Calculated properties

Compound & Symmetry & Case & Method & Result \\
\hline
olivine-type lithium magnesium phosphate & - & - & r²SCAN & ΔH_f -2.77 eV atom⁻¹ \\
Ba4Hf3O10 & I4/mmm & - & a learned potential, Reuss's bound at 300 K, on a structure that the potential relaxed and DFT didn't & MLIP-predicted bulk modulus (Reuss average) at 300 K 143.1 GPa \\
Fe4GaAl3 & Pmmm & (112) surface & r²SCAN & surface energy 1.54 J/m^2 \\
Au6Ga5 & Cm & (201) surface & r²SCAN & surface energy 0.58 J/m^2 \\
Ga2Sc6N & Fm-3m & - & r²SCAN & bulk modulus 86 GPa \\
BeCdSi2N4 & I-4 & - & r²SCAN & ΔH_f -0.90 eV atom⁻¹ \\
Mn2Pd3 & Cmmm & (110) surface & r²SCAN & E_vac − E_F 4.36 eV \\
AlCdAgTe3 & Cm & - & r2SCAN+rVV10 & D_calc 5.50 g/cm3; E_hull (compound itself excluded from the hull) 20 meV/atom; E_coh 3.04 eV atom⁻¹ \\
VCu2O5 & P21/c & - & r2SCAN+U & computed E_g 0.81 eV \\
GaHg2CuS4 & I-4 & - & r²SCAN & D_calc 6.27 g/cm3; E_hull (compound itself excluded from the hull) 18 meV/atom; E_coh 2.88 eV atom⁻¹ \\
TlKSiSe3 & C2/m & - & r²SCAN & total magnetic moment per atom 0.00 μB/atom \\
Ca5P3H & P63/mcm & - & r2SCAN+rVV10 & total magnetic moment per atom 0.00 μB/atom \\
Co2HfB2 & I4/mmm & compare: mixture & GGA-PBEsol & V_0 (PBEsol) 9.89 A^3/atom; PBEsol formation energy -0.753 eV atom⁻¹ \\
antiperovskite TlY3C & - & (210) surface & r²SCAN & surface energy 1.54 J/m^2 \\
K2Na4Be2O5 & P42/mnm & - & diffusion Monte Carlo on cohesion (with LDA's fixed nodes, against r2SCAN) & diffusion Monte Carlo correction to the cohesive energy -0.04 eV atom⁻¹ \\
antiperovskite Co3MgC & Pm-3m & - & r²SCAN & mean atomic volume 10.7 A^3/atom \\